francium potassium fluoride (FrK₂F₃) (P3̄m1, #164) was studied in HSE06, where its calculated band gap equals 7.1 eV.